Relaxed structures from a DFT study of a Si vacancy near the interface of Al2O3 on 4H-SiC(0001)

They can include metastable forms and reference structures, such as a clean host or a free molecule. Learned potentials proposed many of the starting structures, and made any amorphous part.

A periodic cell (Al50C75H4O81Si74, charge -2), relaxed in r2SCAN:
284
Lattice="11.0974 0 0 -0.4268 11.0892 0 0.2194 0.2714 24.2736" pbc="T T T"
C 8.169 0.755 0.115
C 5.156 1.443 0.249
C 10.325 3.044 0.214
C 7.309 3.701 0.192
C 4.269 4.4 0.155
C 6.476 6.607 0.236
C 0.424 8.159 0.233
C 5.577 9.574 0.185
C 0.047 0.055 0.297
C 3.419 7.466 0.277
C 8.667 8.87 0.273
C 2.574 10.429 0.3
C 2.207 2.302 0.39
C 1.285 5.201 0.387
C 9.436 5.933 0.445
Si 6.472 0.217 0.8
Si 8.603 2.483 0.787
Si 5.593 3.198 0.783
Si 4.731 6.142 0.783
Si 6.875 8.347 0.821
Si 0.453 1.808 0.896
Si 7.702 5.391 0.942
Si 1.702 6.974 0.902
Si 3.918 9.154 0.923
Si 0.856 9.859 0.901
Si 8.989 10.642 0.864
Si 3.487 1.03 0.985
Si 2.637 4.029 1.019
Si 9.893 7.651 1.018
Si 10.698 4.705 1.065
C 5.586 3.153 2.632
C 6.465 0.245 2.708
C 8.606 2.486 2.707
C 4.729 6.17 2.696
C 6.884 8.379 2.745
C 3.466 1.021 2.824
C 0.49 1.782 2.783
C 7.699 5.398 2.825
C 1.752 6.936 2.802
C 3.889 9.153 2.795
C 0.894 9.896 2.781
C 9.009 10.63 2.757
C 2.629 4.015 2.861
C 10.719 4.712 2.888
C 9.853 7.659 2.867
Si 6.891 1.987 3.33
Si 1.753 0.535 3.424
Si 9.867 1.272 3.396
Si 3.931 2.762 3.436
Si 5.936 4.836 3.411
Si 5.161 7.854 3.423
Si 2.174 8.67 3.429
Si 10.279 9.4 3.432
Si 7.298 10.112 3.384
Si 4.34 10.874 3.425
Si 0.926 3.499 3.473
Si 8.997 4.198 3.452
Si 3.088 5.752 3.482
Si 0.059 6.451 3.489
Si 8.121 7.126 3.451
C 6.92 2.06 5.226
C 1.78 0.569 5.307
C 9.892 1.276 5.295
C 3.995 2.841 5.304
C 0.974 3.535 5.342
C 9.078 4.212 5.325
C 8.095 7.108 5.337
C 2.165 8.71 5.303
C 10.278 9.41 5.315
C 7.275 10.122 5.281
C 4.326 10.9 5.3
C 3.166 5.836 5.39
C 0.072 6.473 5.354
C 5.089 7.816 5.356
Si 5.837 3.564 5.778
Si 6.448 0.331 5.894
Si 3.52 1.097 5.909
Si 0.51 1.798 5.931
Si 8.606 2.511 5.912
Si 2.717 4.062 5.933
Si 9.839 7.66 5.94
Si 6.817 8.363 5.931
Si 0.903 9.926 5.93
Si 8.996 10.638 5.916
Si 10.758 4.749 5.952
Si 7.703 5.314 6.034
Si 1.824 6.993 5.979
Si 3.878 9.122 5.952
C 4.246 6.727 6.188
C 4.728 6.285 7.667
C 6.457 0.332 7.786
C 3.48 1.084 7.796
C 0.495 1.799 7.819
C 8.588 2.535 7.814
C 5.64 3.33 7.759
C 2.639 4.035 7.818
C 10.739 4.753 7.84
C 9.869 7.724 7.819
C 6.869 8.455 7.814
C 3.893 9.23 7.835
C 0.914 9.933 7.818
C 9.009 10.671 7.805
C 7.79 5.511 7.889
C 1.745 6.978 7.853
Si 8.148 0.813 8.425
Si 5.195 1.607 8.375
Si 2.214 2.313 8.426
Si 10.297 3.024 8.433
Si 4.363 4.555 8.364
Si 6.441 6.717 8.406
Si 3.475 7.481 8.372
Si 8.575 8.942 8.435
Si 5.596 9.699 8.449
Si 2.622 10.456 8.441
Si 10.728 11.157 8.427
Si 7.321 3.802 8.456
Si 1.348 5.252 8.456
Si 9.468 6.01 8.472
Si 0.477 8.205 8.454
C 8.127 0.807 10.332
C 5.187 1.593 10.274
C 2.209 2.315 10.347
C 10.283 3.015 10.324
C 4.345 4.539 10.295
C 9.48 6.03 10.348
C 6.454 6.729 10.32
C 3.455 7.484 10.338
C 8.576 8.958 10.321
C 10.73 11.148 10.319
C 7.339 3.817 10.382
C 1.34 5.236 10.37
C 0.486 8.203 10.359
C 5.591 9.694 10.369
C 2.613 10.464 10.356
Si 3.5 1.104 10.936
Si 0.489 1.793 10.896
Si 8.567 2.526 10.891
Si 5.63 3.309 10.892
Si 2.647 4.042 10.916
Si 4.755 6.262 10.926
Si 3.877 9.193 10.94
Si 9 10.678 10.899
Si 6.409 0.336 10.963
Si 10.708 4.754 10.955
Si 7.788 5.568 11.02
Si 1.768 6.957 10.952
Si 9.867 7.751 10.968
Si 6.869 8.445 10.983
Si 0.914 9.922 10.951
H 0.522 1.738 12.375
H 4.721 6.213 12.424
O 10.6 4.674 12.543
O 9.074 10.752 12.542
O 6.193 0.415 12.613
O 3.641 1.194 12.628
O 8.451 2.45 12.565
O 5.618 3.229 12.579
O 2.801 4.051 12.611
O 1.833 6.901 12.632
O 9.748 7.926 12.63
O 6.907 8.303 12.589
O 3.757 9.295 12.607
O 0.895 9.737 12.609
O 7.999 5.726 12.665
Al 4.043 2.947 13.525
Al 8.106 7.439 13.545
Al 4.248 10.871 13.46
Al 9.353 4.115 13.648
Al 9.556 1.071 13.74
Al 6.899 2.353 13.717
Al 2.025 8.519 13.653
Al 10.139 9.464 13.684
Al 2.555 5.451 13.902
O 10.322 2.637 14.147
O 10.446 11.138 14.434
O 7.959 1.04 14.609
O 5.131 1.973 14.626
O 7.73 3.775 14.581
O 8.68 8.926 14.623
O 2.721 10.153 14.605
O 3.936 4.418 14.723
O 2.881 7.107 14.725
O 0.475 8.815 14.774
O 2.008 1.654 14.903
Al 1.069 11.026 14.857
O 1.273 4.558 14.953
O 9.759 5.239 15.046
Al 0.707 2.804 15.053
O 5.147 10.492 15.136
O 7.617 6.829 15.236
Al 7.944 5.142 15.711
Al 6.685 11.196 15.783
Al 0.139 5.497 15.964
Al 3.818 9.627 16.058
Al 4.728 1.385 16.228
Al 8.135 8.388 16.221
Al 4.431 4.404 16.409
Al 2.832 7.174 16.48
O 10.952 2.404 16.64
O 0.961 6.907 16.603
Al 0.361 8.633 16.6
O 0.573 10.668 16.625
O 6.218 4.392 16.76
O 4.53 8.011 16.82
O 6.385 1.394 16.89
O 2.31 8.89 16.857
O 7.352 10.018 16.902
O 3.464 11.13 17.027
O 4.038 2.782 17.126
O 9.691 8.463 17.155
O 8.876 5.068 17.31
O 3.241 5.544 17.265
Al 0.223 0.944 17.546
O 0.339 4.719 17.63
Al 6.836 2.956 17.691
O 7.277 7.445 17.715
Al 10.029 3.579 17.751
Al 1.915 10.447 17.857
O 8.517 2.633 18.085
Al 5.614 7.775 18.212
O 1.832 1.105 18.371
Al 1.872 5.168 18.417
Al 8.63 6.475 18.358
O 9.643 11.236 18.531
Al 3.274 2.111 18.572
O 0.573 9.057 18.621
Al 7.113 10.305 18.689
O 5.531 9.478 18.893
Al 9.894 9.067 18.993
O 10.617 2.634 19.24
O 2.37 3.554 19.196
Al 9.138 1.466 19.399
O 6.143 3.457 19.356
O 9.816 7.225 19.42
O 2.675 10.011 19.364
O 7.364 0.806 19.543
O 4.596 1.178 19.47
O 5.346 6.458 19.522
O 8.174 9.282 19.609
O 1.683 6.434 19.683
Al 4.296 10.459 19.688
O 8.121 5.498 19.756
Al 1.77 8.415 19.841
Al 6.461 5.113 19.95
Al 1.005 2.829 20.114
Al 5.899 2.048 20.46
O 3.381 8.131 20.594
Al 9.426 6.268 20.925
O 10.192 9.705 20.919
O 1.506 1.353 21.036
Al 4.413 6.891 21.087
O 9.607 1.157 21.196
O 0.684 4.171 21.189
Al 1.504 5.802 21.437
Al 8.518 9.168 21.415
O 4.513 10.312 21.448
Al 11.141 0.251 21.492
O 1.351 9.057 21.532
O 4.398 2.545 21.592
O 3.413 5.455 21.587
O 11.014 6.825 21.735
O 8.272 7.377 21.707
O 7.199 2.326 21.777
O 6.449 5.133 21.779
O 5.73 7.863 21.864
O 9.256 4.672 21.998
O 7.268 10.344 21.962
Al 2.965 1.423 22.141
Al 3.013 9.317 22.058
Al 8.254 0.929 22.387
Al 7.663 3.941 22.516
Al 5.757 9.58 22.503
Al 3.914 4.05 22.623
Al 6.883 6.765 22.59
Al 0.002 8.477 22.576
Al 10.849 4.192 22.745
O 2.735 10.934 23.033
O 0.376 0.337 23.141
O 3.498 7.997 23.112
O 9.372 9.114 23.116
O 2.584 2.803 23.179
O 1.233 5.252 23.221
H 5.334 1.632 23.434
H 9.685 6.254 23.63

A periodic cell (Al50C75H4O81Si74, charge +1, net moment 1 μB), relaxed in r2SCAN:
284
Lattice="11.0974 0 0 -0.4268 11.0892 0 0.2194 0.2714 24.2736" pbc="T T T"
C 8.151 0.783 0.123
C 10.298 3.063 0.217
C 7.285 3.738 0.222
C 4.25 4.428 0.194
C 6.441 6.642 0.249
C 0.406 8.196 0.207
C 5.558 9.617 0.194
C 0.031 0.071 0.294
C 5.152 1.516 0.336
C 3.397 7.505 0.303
C 8.64 8.898 0.271
C 2.568 10.464 0.303
C 2.188 2.321 0.386
C 1.257 5.222 0.375
C 9.418 5.966 0.435
Si 6.461 0.256 0.809
Si 8.577 2.506 0.789
Si 4.696 6.175 0.778
Si 6.854 8.387 0.812
Si 0.429 1.822 0.875
Si 5.585 3.271 0.863
Si 7.69 5.436 0.923
Si 1.666 7.003 0.854
Si 3.906 9.192 0.926
Si 0.85 9.882 0.883
Si 8.971 10.667 0.855
Si 3.47 1.061 0.992
Si 2.604 4.047 1
Si 10.665 4.724 1.041
Si 9.881 7.687 0.983
C 6.448 0.291 2.733
C 8.572 2.511 2.727
C 6.867 8.419 2.744
C 3.457 1.046 2.838
C 0.464 1.782 2.774
C 5.579 3.284 2.785
C 7.685 5.465 2.818
C 4.676 6.208 2.759
C 1.703 6.956 2.782
C 9.852 7.696 2.84
C 3.884 9.175 2.814
C 0.898 9.909 2.779
C 8.998 10.651 2.758
C 2.576 4.005 2.865
C 10.678 4.725 2.875
Si 1.738 0.543 3.414
Si 9.839 1.287 3.391
Si 6.867 2.028 3.373
Si 3.895 2.779 3.434
Si 0.86 3.487 3.446
Si 8.956 4.223 3.434
Si 2.973 5.742 3.395
Si 0.012 6.461 3.447
Si 8.138 7.198 3.418
Si 5.163 7.896 3.427
Si 2.171 8.679 3.407
Si 10.28 9.428 3.415
Si 7.291 10.15 3.385
Si 4.332 10.893 3.42
Si 5.967 5.024 3.454
C 1.757 0.536 5.303
C 9.85 1.293 5.293
C 6.849 2.066 5.28
C 3.885 2.805 5.314
C 0.87 3.495 5.319
C 8.972 4.24 5.319
C 0.033 6.442 5.32
C 8.167 7.213 5.308
C 2.203 8.629 5.297
C 10.299 9.429 5.303
C 7.292 10.159 5.284
C 4.327 10.866 5.304
C 5.921 5.158 5.392
C 5.188 7.763 5.383
Si 6.45 0.314 5.921
Si 3.466 1.027 5.929
Si 0.463 1.755 5.939
Si 8.561 2.519 5.933
Si 5.588 3.335 5.942
Si 2.557 3.966 5.927
Si 10.681 4.726 5.95
Si 7.722 5.507 5.948
Si 1.721 6.927 5.912
Si 9.864 7.71 5.935
Si 6.891 8.43 5.944
Si 3.918 9.11 5.944
Si 0.909 9.894 5.933
Si 9.005 10.655 5.923
C 5.144 6.343 6.084
C 4.832 6.25 7.625
C 6.458 0.304 7.8
C 3.48 1.048 7.8
C 0.494 1.778 7.814
C 8.582 2.52 7.817
C 5.627 3.275 7.807
C 2.634 4.033 7.783
C 10.727 4.732 7.823
C 7.763 5.493 7.816
C 1.8 6.921 7.78
C 9.889 7.706 7.804
C 6.903 8.449 7.818
C 3.908 9.181 7.816
C 0.929 9.901 7.807
C 9.024 10.664 7.804
Si 8.154 0.792 8.445
Si 5.192 1.547 8.426
Si 2.21 2.277 8.431
Si 10.293 3 8.444
Si 4.367 4.534 8.375
Si 3.519 7.439 8.387
Si 0.5 8.176 8.434
Si 10.74 11.132 8.438
Si 7.332 3.784 8.462
Si 1.338 5.222 8.452
Si 9.461 5.989 8.455
Si 6.5 6.723 8.45
Si 8.605 8.94 8.45
Si 5.62 9.67 8.463
Si 2.629 10.414 8.45
C 8.136 0.786 10.336
C 5.194 1.56 10.291
C 2.222 2.294 10.334
C 10.288 2.989 10.322
C 4.35 4.516 10.282
C 1.345 5.208 10.345
C 9.478 6.005 10.319
C 6.486 6.711 10.333
C 3.489 7.435 10.297
C 0.513 8.16 10.325
C 8.599 8.943 10.321
C 2.63 10.428 10.347
C 10.749 11.122 10.317
C 7.341 3.803 10.369
C 5.607 9.662 10.36
Si 0.5 1.77 10.902
Si 8.568 2.507 10.905
Si 5.636 3.281 10.908
Si 2.652 4.018 10.924
Si 10.709 4.731 10.947
Si 4.786 6.228 10.93
Si 1.784 6.921 10.942
Si 3.899 9.163 10.939
Si 0.929 9.883 10.945
Si 9.016 10.662 10.915
Si 6.42 0.301 10.981
Si 3.508 1.072 10.953
Si 7.805 5.546 11.036
Si 9.882 7.725 10.964
Si 6.895 8.43 10.998
H 0.554 1.727 12.375
H 4.739 6.198 12.419
O 10.605 4.677 12.53
O 9.086 10.745 12.546
O 6.187 0.348 12.608
O 3.642 1.158 12.628
O 8.44 2.45 12.562
O 5.612 3.212 12.579
O 2.803 4.03 12.603
O 1.867 6.878 12.603
O 9.77 7.902 12.615
O 6.927 8.29 12.594
O 3.77 9.245 12.591
O 0.903 9.677 12.584
O 8.02 5.709 12.665
Al 4.257 10.819 13.469
Al 4.026 2.914 13.555
Al 8.129 7.435 13.562
Al 9.37 4.124 13.664
Al 2.014 8.488 13.67
Al 10.18 9.443 13.695
Al 9.577 1.056 13.76
Al 6.913 2.375 13.756
Al 2.564 5.432 13.922
O 10.34 2.633 14.127
O 10.506 11.134 14.4
O 7.97 1.036 14.606
O 5.157 1.97 14.629
O 7.747 3.782 14.586
O 8.708 8.918 14.615
O 2.726 10.148 14.583
O 3.941 4.405 14.719
O 2.874 7.093 14.72
O 0.478 8.761 14.769
O 2.057 1.704 14.873
O 1.273 4.566 14.948
Al 1.115 11.079 14.874
O 9.769 5.248 15.049
Al 0.718 2.817 15.055
O 5.159 10.469 15.127
O 7.625 6.831 15.236
Al 7.941 5.146 15.729
Al 6.691 11.188 15.778
Al 0.145 5.505 15.973
Al 3.83 9.624 16.061
Al 4.744 1.394 16.238
Al 8.15 8.391 16.22
Al 4.446 4.41 16.41
Al 2.843 7.174 16.482
O 10.963 2.393 16.628
O 0.98 6.9 16.631
Al 0.376 8.627 16.598
O 0.593 10.691 16.613
O 6.237 4.394 16.752
O 4.535 8.013 16.815
O 2.314 8.896 16.841
O 6.401 1.388 16.891
O 7.366 10.018 16.899
O 3.472 11.135 17.013
O 4.055 2.789 17.129
O 9.706 8.47 17.148
O 8.884 5.064 17.317
O 3.257 5.545 17.261
Al 0.236 0.952 17.567
O 0.348 4.707 17.627
Al 6.852 2.956 17.688
Al 10.039 3.572 17.745
O 7.293 7.447 17.715
Al 1.926 10.452 17.852
O 8.531 2.624 18.085
Al 5.628 7.782 18.198
O 1.849 1.109 18.382
Al 1.878 5.178 18.405
Al 8.638 6.472 18.362
O 9.662 11.221 18.549
Al 3.284 2.127 18.572
O 0.577 9.076 18.622
Al 7.117 10.315 18.684
O 5.541 9.481 18.893
Al 9.893 9.075 18.971
O 10.637 2.613 19.227
O 2.383 3.567 19.202
O 2.702 9.991 19.341
Al 9.15 1.463 19.399
O 6.159 3.46 19.355
O 9.812 7.242 19.424
O 4.598 1.19 19.478
O 5.354 6.461 19.513
O 7.365 0.815 19.559
O 8.182 9.304 19.615
O 1.688 6.44 19.679
Al 4.307 10.473 19.675
O 8.127 5.506 19.771
Al 1.776 8.427 19.834
Al 6.467 5.115 19.944
Al 1.018 2.834 20.105
Al 5.923 2.045 20.448
O 3.362 8.124 20.631
Al 9.421 6.288 20.926
O 1.516 1.365 21.05
Al 4.42 6.885 21.049
O 10.192 9.687 20.974
O 9.615 1.159 21.204
O 0.674 4.177 21.184
Al 1.496 5.815 21.421
Al 8.495 9.18 21.41
O 4.499 10.329 21.443
Al 11.153 0.257 21.487
O 1.357 9.112 21.522
O 4.422 2.556 21.613
O 3.415 5.471 21.61
O 11.014 6.848 21.738
O 8.263 7.388 21.724
O 7.199 2.339 21.797
O 6.429 5.143 21.79
O 5.708 7.876 21.871
O 9.238 4.687 22.023
O 7.252 10.358 21.974
Al 2.987 1.437 22.128
Al 3.015 9.33 22.051
Al 8.252 0.939 22.377
Al 7.645 3.955 22.522
Al -0.029 8.539 22.512
Al 5.736 9.598 22.495
Al 3.933 4.063 22.617
Al 6.863 6.781 22.583
Al 10.833 4.189 22.723
O 0.378 0.326 23.145
O 9.333 9.14 23.131
O 2.759 10.961 23.055
O 2.6 2.812 23.188
O 1.212 5.246 23.222
O 3.502 8.052 23.154
H 5.351 1.796 23.515
H 9.672 6.279 23.62

A periodic cell (Al50C75H4O81Si74, charge +2), relaxed in r2SCAN:
284
Lattice="11.0974 0 0 -0.4268 11.0892 0 0.2194 0.2714 24.2736" pbc="T T T"
C 8.152 0.784 0.123
C 10.299 3.064 0.217
C 7.286 3.739 0.221
C 4.251 4.428 0.192
C 6.443 6.644 0.244
C 0.407 8.2 0.205
C 5.559 9.618 0.194
C 0.032 0.072 0.295
C 5.154 1.519 0.341
C 3.398 7.508 0.304
C 8.641 8.9 0.271
C 2.57 10.467 0.306
C 2.19 2.321 0.385
C 1.258 5.224 0.373
C 9.42 5.969 0.435
Si 6.463 0.259 0.804
Si 8.578 2.507 0.784
Si 4.698 6.176 0.758
Si 1.665 7.006 0.846
Si 6.855 8.389 0.802
Si 0.43 1.823 0.872
Si 5.587 3.275 0.859
Si 7.692 5.438 0.913
Si 3.909 9.194 0.926
Si 0.852 9.884 0.881
Si 8.971 10.669 0.851
Si 3.471 1.063 0.993
Si 2.605 4.047 0.993
Si 10.666 4.724 1.037
Si 9.883 7.69 0.978
C 6.448 0.294 2.735
C 8.572 2.512 2.727
C 4.678 6.21 2.749
C 6.871 8.42 2.743
C 3.459 1.049 2.842
C 0.465 1.783 2.775
C 5.581 3.292 2.794
C 7.688 5.47 2.816
C 1.704 6.959 2.783
C 9.856 7.699 2.839
C 3.89 9.174 2.824
C 0.902 9.911 2.781
C 8.998 10.652 2.759
C 2.577 4.007 2.867
C 10.677 4.727 2.875
Si 1.739 0.546 3.413
Si 9.84 1.289 3.388
Si 6.868 2.03 3.371
Si 3.895 2.781 3.435
Si 0.858 3.488 3.444
Si 8.956 4.223 3.425
Si 5.971 5.036 3.432
Si 2.976 5.745 3.359
Si 0.012 6.461 3.444
Si 8.145 7.202 3.408
Si 5.173 7.892 3.405
Si 2.173 8.681 3.407
Si 10.283 9.432 3.411
Si 7.291 10.154 3.377
Si 4.334 10.895 3.421
C 1.756 0.539 5.304
C 9.845 1.293 5.293
C 6.846 2.069 5.282
C 3.883 2.811 5.316
C 0.863 3.497 5.32
C 8.958 4.241 5.316
C 0.031 6.443 5.319
C 8.168 7.215 5.305
C 2.205 8.628 5.298
C 10.299 9.431 5.303
C 7.282 10.155 5.281
C 4.326 10.864 5.307
C 5.883 5.186 5.399
C 5.171 7.718 5.393
Si 6.444 0.316 5.925
Si 3.462 1.028 5.933
Si 0.459 1.755 5.941
Si 8.558 2.517 5.937
Si 2.547 3.962 5.935
Si 1.715 6.928 5.918
Si 9.872 7.715 5.934
Si 0.909 9.899 5.935
Si 9.005 10.655 5.925
Si 5.583 3.323 5.955
Si 10.678 4.729 5.952
Si 7.748 5.519 5.956
Si 6.916 8.437 5.951
Si 3.907 9.12 5.958
C 5.169 6.349 6.083
C 4.812 6.245 7.561
C 6.458 0.306 7.8
C 3.478 1.051 7.802
C 0.492 1.78 7.815
C 8.581 2.522 7.818
C 5.63 3.27 7.81
C 2.632 4.035 7.787
C 10.725 4.734 7.823
C 7.758 5.492 7.813
C 1.799 6.922 7.784
C 9.885 7.707 7.802
C 6.898 8.452 7.813
C 3.906 9.19 7.819
C 0.927 9.903 7.808
C 9.021 10.665 7.804
Si 5.189 1.542 8.434
Si 2.206 2.275 8.44
Si 10.292 3 8.45
Si 4.366 4.513 8.376
Si 6.523 6.734 8.448
Si 3.507 7.46 8.386
Si 0.496 8.18 8.441
Si 10.738 11.135 8.444
Si 8.154 0.795 8.451
Si 7.332 3.778 8.47
Si 1.334 5.223 8.461
Si 9.465 5.991 8.461
Si 8.609 8.946 8.455
Si 5.616 9.68 8.467
Si 2.621 10.421 8.459
C 8.134 0.788 10.338
C 5.19 1.562 10.294
C 2.22 2.294 10.338
C 10.285 2.99 10.323
C 4.346 4.518 10.275
C 1.338 5.209 10.349
C 9.47 6.006 10.318
C 6.47 6.714 10.312
C 3.486 7.437 10.288
C 0.506 8.161 10.325
C 8.594 8.944 10.32
C 2.626 10.429 10.349
C 10.746 11.122 10.32
C 7.337 3.804 10.369
C 5.603 9.667 10.354
Si 0.497 1.77 10.909
Si 8.567 2.508 10.913
Si 5.632 3.281 10.916
Si 2.646 4.018 10.93
Si 4.776 6.23 10.927
Si 1.777 6.922 10.945
Si 3.897 9.167 10.941
Si 9.013 10.665 10.921
Si 6.419 0.305 10.986
Si 3.505 1.072 10.96
Si 10.7 4.73 10.953
Si 7.796 5.547 11.034
Si 9.876 7.725 10.97
Si 6.888 8.438 10.992
Si 0.925 9.882 10.953
H 0.553 1.728 12.38
H 4.746 6.205 12.413
O 10.584 4.679 12.532
O 9.081 10.743 12.548
O 6.188 0.347 12.608
O 3.64 1.154 12.63
O 8.438 2.454 12.564
O 5.605 3.211 12.58
O 2.804 4.032 12.602
O 1.868 6.88 12.6
O 9.762 7.9 12.615
O 6.913 8.29 12.583
O 3.78 9.245 12.587
O 0.901 9.667 12.586
O 7.985 5.732 12.652
Al 4.261 10.812 13.476
Al 4.017 2.904 13.567
Al 8.113 7.437 13.563
Al 9.379 4.1 13.684
Al 2.003 8.479 13.684
Al 10.181 9.432 13.706
Al 9.581 1.042 13.773
Al 6.911 2.374 13.764
Al 2.566 5.426 13.935
O 10.351 2.618 14.127
O 10.517 11.124 14.396
O 7.972 1.033 14.607
O 5.16 1.961 14.629
O 7.75 3.781 14.584
O 8.696 8.921 14.611
O 2.723 10.141 14.58
O 3.941 4.399 14.722
O 2.872 7.087 14.721
O 0.47 8.736 14.771
O 2.07 1.713 14.862
O 1.271 4.565 14.948
Al 1.126 11.089 14.879
Al 0.724 2.816 15.062
O 9.77 5.236 15.054
O 5.162 10.46 15.123
O 7.625 6.827 15.234
Al 7.939 5.144 15.734
Al 6.692 11.182 15.779
Al 0.145 5.503 15.98
Al 3.834 9.619 16.062
Al 4.748 1.393 16.243
Al 8.149 8.388 16.221
Al 4.45 4.408 16.414
Al 2.847 7.171 16.485
O 10.968 2.387 16.628
O 0.986 6.893 16.642
Al 0.379 8.619 16.603
O 0.599 10.694 16.609
O 6.244 4.391 16.748
O 4.538 8.01 16.812
O 2.315 8.893 16.837
O 6.406 1.384 16.891
O 7.367 10.015 16.901
O 3.476 11.132 17.009
O 4.059 2.788 17.13
O 9.708 8.467 17.144
O 8.885 5.06 17.321
O 3.262 5.543 17.261
Al 0.241 0.949 17.573
O 0.35 4.701 17.628
Al 6.859 2.953 17.686
Al 10.042 3.568 17.746
O 7.296 7.444 17.713
Al 1.93 10.451 17.849
O 8.536 2.616 18.083
Al 5.632 7.78 18.193
O 1.855 1.106 18.386
Al 1.88 5.178 18.403
Al 8.642 6.471 18.362
Al 3.287 2.128 18.575
O 0.577 9.078 18.619
O 9.668 11.213 18.554
Al 7.116 10.314 18.684
O 5.542 9.477 18.893
Al 9.892 9.078 18.964
O 10.641 2.606 19.227
O 2.386 3.568 19.204
O 2.708 9.982 19.336
Al 9.154 1.458 19.399
O 6.165 3.457 19.352
O 9.815 7.245 19.423
O 4.6 1.19 19.478
O 5.356 6.459 19.508
O 7.366 0.813 19.563
O 8.183 9.305 19.615
O 1.689 6.44 19.677
Al 4.309 10.473 19.67
O 8.131 5.508 19.774
Al 1.775 8.428 19.831
Al 6.471 5.112 19.938
Al 1.022 2.833 20.104
Al 5.932 2.039 20.441
O 3.355 8.119 20.64
Al 9.425 6.292 20.923
Al 4.421 6.881 21.037
O 10.193 9.683 20.983
O 1.52 1.364 21.052
O 9.619 1.156 21.206
O 0.677 4.176 21.183
Al 1.498 5.815 21.415
Al 8.493 9.18 21.407
O 4.496 10.33 21.441
Al 11.159 0.255 21.486
O 1.357 9.127 21.52
O 4.427 2.554 21.615
O 3.417 5.471 21.612
O 11.019 6.851 21.738
O 8.266 7.39 21.726
O 7.201 2.338 21.799
O 6.428 5.141 21.788
O 5.703 7.873 21.87
O 9.24 4.689 22.027
Al 3.015 9.332 22.047
O 7.251 10.356 21.978
Al 2.993 1.436 22.126
Al 8.253 0.938 22.371
Al 7.647 3.955 22.515
Al -0.031 8.546 22.499
Al 5.733 9.597 22.489
Al 3.937 4.061 22.608
Al 6.863 6.779 22.572
Al 10.835 4.186 22.717
O 0.382 0.326 23.148
O 9.332 9.142 23.136
O 2.768 10.963 23.063
O 2.606 2.81 23.19
O 1.212 5.244 23.223
O 3.502 8.065 23.162
H 5.352 1.805 23.52
H 9.676 6.281 23.62
